Pd₃Al₂ in #139 | r2SCAN | K0: 169 GPa
Ca₂ScF₇ in #14 | r2SCAN | K0: 85 GPa
HfOs in Pm-3m | r2SCAN | K0: 237 GPa
ordered Ba₀.₅Sr₀.₅Si₂ in #20 | r2SCAN | K0: 60 GPa
cobalt(II) fluoride in #62 | r²SCAN+U | K0: 34 GPa [measured: CoF2 (P42/mnm): bulk modulus = 102 GPa]
barium aluminum niobate in #166 | r2SCAN | K0: 140 GPa
Zr3NbMn8 in Cm | r2SCAN | K0: 82 GPa
ScCrTeO₆ in #163 | r²SCAN+U | K0: 179 GPa
Pd₃Zn₃Si in #166 | r2SCAN | K0: 142 GPa
aluminum antimonate in #109 | r2SCAN | K0: 222 GPa
W₃MnIr₄ in #139 | r2SCAN | K0: 319 GPa
MgAg₄In in #12 | r2SCAN | K0: 86 GPa